{"formula": "rhombohedrally stacked 3L-InSe in the AbbA BccB CaaC configuration", "case": "sites lettered from the bottom, anions in capitals, doped by two symmetric gates, carriers at 300 K, atoms held fixed", "xc": "rev-vdW-DF2", "remark": "not checked against measurements", "fraction of the added charge held by layer 1 from the bottom with the stack doped to 1×10¹³ electrons per cm²": 0.31, "fraction of the added charge held by layer 2 from the bottom with the stack doped to 1×10¹³ electrons per cm²": 0.36, "fraction of the added charge held by layer 3 from the bottom with the stack doped to 1×10¹³ electrons per cm²": 0.34, "fraction of the added charge held by layer 1 from the bottom with the stack doped to 3×10¹³ electrons per cm²": 0.32, "fraction of the added charge held by layer 2 from the bottom with the stack doped to 3×10¹³ electrons per cm²": 0.34, "fraction of the added charge held by layer 3 from the bottom with the stack doped to 3×10¹³ electrons per cm²": 0.34}
{"formula": "a 3-layer stack of MoS2 in AbA CaC AbA stacking", "case": "sites lettered from the bottom, anions in capitals, doped by two symmetric gates, carriers at 300 K, atoms held fixed", "xc": "rev-vdW-DF2 with spin-orbit coupling", "remark": "not checked against measurements", "fraction of the added charge held by layer 1 from the bottom with the stack doped to 1×10¹³ electrons per cm²": 0.24, "fraction of the added charge held by layer 2 from the bottom with the stack doped to 1×10¹³ electrons per cm²": 0.53, "fraction of the added charge held by layer 3 from the bottom with the stack doped to 1×10¹³ electrons per cm²": 0.24, "fraction of the added charge held by layer 1 from the bottom with the stack doped to 3×10¹³ electrons per cm²": 0.27, "fraction of the added charge held by layer 2 from the bottom with the stack doped to 3×10¹³ electrons per cm²": 0.46, "fraction of the added charge held by layer 3 from the bottom with the stack doped to 3×10¹³ electrons per cm²": 0.27}
{"formula": "AbA BcB AbA polytype of 3-layer WS2", "case": "sites lettered from the bottom, anions in capitals, doped by two symmetric gates, carriers at 300 K, atoms held fixed", "xc": "rev-vdW-DF2", "remark": "not checked against measurements", "fraction of the added charge held by layer 1 from the bottom with the stack doped to 1×10¹³ electrons per cm²": 0.32, "fraction of the added charge held by layer 2 from the bottom with the stack doped to 1×10¹³ electrons per cm²": 0.36, "fraction of the added charge held by layer 3 from the bottom with the stack doped to 1×10¹³ electrons per cm²": 0.32, "fraction of the added charge held by layer 1 from the bottom with the stack doped to 3×10¹³ electrons per cm²": 0.34, "fraction of the added charge held by layer 2 from the bottom with the stack doped to 3×10¹³ electrons per cm²": 0.32, "fraction of the added charge held by layer 3 from the bottom with the stack doped to 3×10¹³ electrons per cm²": 0.34}